formula	case	theory	remark	result
Si₂Ta₂O₉ on ML MoTe₂	-	r2SCAN with hybrid band edges	a learned potential made the glass; this method failed its lab check	electron barrier 0.762 eV; hole barrier 4.623 eV
WSi₂(001) on top of Sc₂S₃(001)	-	r2SCAN+rVV10 with HSE06 band edges	this method failed a lab check: a barrier's change between two metals on one substrate	electron barrier 0.29 eV; hole barrier 1.64 eV
GeSe(100)/BaAgP(0001) stack	-	r2SCAN+rVV10	-	work of separation 0.60 J/m²; shortest distance across 3.46 Å; interface dipole 2.15 eV
Er₃Si₅/GaAs(001)	-	DFT (r2SCAN)	-	interface energy -0.04 J/m²
I4/mmm Ca4P2O(001) on P63/mmc BN(0001)	-	r2SCAN+rVV10 with HSE06 band edges	-	valence offset (film less substrate) 3.20 eV; conduction offset (film less substrate) -0.28 eV
cubic BN(110) on Ba₃W₂O₉(01-12)	-	r2SCAN+rVV10 with HSE06 band edges	-	valence offset (film less substrate) 0.88 eV; conduction offset (film less substrate) 1.75 eV
P4/mmm MnAl(201) on Cmcm Ta3N5(001)	-	r2SCAN+rVV10	this method failed a lab check: work of separation	work of separation 2.69 J/m²
Ta(110) deposited on O-terminated PdCoO₂(0001)	-	r2SCAN+rVV10	-	spacing 1.53 Å
CaSi/InGaAs₂(110)	-	DFT (r2SCAN)	-	interface energy -0.28 J/m²
SiO₂(001) (I-42d) (distorted by relaxation)/WSi₂(001) stack	-	r2SCAN+rVV10	this method missed its lab check	static permittivity of the film's bulk crystal along the normal 4.02; electronic permittivity of the film's bulk crystal along the normal 2.21
Ti₃Ge(101)/TaO₂(100) stack	-	r2SCAN+rVV10	-	work of separation 2.74 J/m²; shortest distance across 1.91 Å; contact potential -0.84 eV
Si→Bi substitution at the WSi₂(110)/Si(001) junction interface	1.12×10¹⁴ cm⁻²	DFT (r2SCAN)	an idealized interface; this method failed its lab check	shift of the electron barrier (doped less clean) -0.12 eV
VTc(110)/cubic LaAlO₃(110) stack	-	r2SCAN+rVV10	this method failed a lab check: work of separation	work of separation 2.17 J/m²
amorphous Si0.9La0.1O1.42N0.35 on 4H-SiC	-	r2SCAN with hybrid band edges	a learned potential made the glass	hole barrier 1.489 eV
PtTi/SiO₂ gate stack	-	DFT (r2SCAN)	a learned potential made the glass	effective work function 4.012 eV; work function of the parted electrode 3.698 eV
Y₃GaO₆(110)/NiSi₃P₄(102) stack	-	r2SCAN+rVV10	-	work of separation 1.54 J/m²; shortest distance across 1.71 Å; interface dipole -2.65 eV
ZnSiAs₂(110) on ZnSe(110)	-	r2SCAN+rVV10 with HSE06 band edges	not checked against measurements	valence offset (film less substrate) 0.87 eV; conduction offset (film less substrate) 0.22 eV
PrMg₂(100)/HfIr₃(100) stack	-	r2SCAN+rVV10	-	work of separation 4.03 J/m²; shortest distance across 2.64 Å; contact potential -2.06 eV
Si0.15625Ge0.84375/Si0.4375Ge0.5625 on Ge(001)	-	HSE06+SOC	-	electron barrier from the first layer into the second -0.303 eV; hole barrier from the first layer into the second 0.159 eV; computed first layer's gap 0.844 eV; computed second layer's gap 0.699 eV
Pt₃In/GaN(000-1)	-	r2SCAN with HSE06 band edges	this method failed its lab check	electron barrier 1.92 eV; hole barrier 1.23 eV
Sb₂Se₃(100)/AlInAs₂(100) [zincblende (110)] stack	-	r2SCAN+rVV10	-	work of separation 0.40 J/m²; shortest distance across 2.53 Å; interface dipole -0.71 eV
hexagonal BN(0001) on RuAl₂(111)	-	r2SCAN+rVV10 with HSE06 band edges	-	valence offset (film less substrate) -3.70 eV; conduction offset (film less substrate) 1.22 eV
Ge₀.₇Ga₀.₃O₁.₈₅ on 4H-SiC	-	r2SCAN with hybrid band edges	a learned potential made the glass; this method failed a lab check: barrier for electrons	electron barrier -0.28 eV
TiN(100)/Tl₂PtCl₆(100) stack	-	r2SCAN+rVV10	-	shortest distance across 2.62 Å; interface dipole -1.96 eV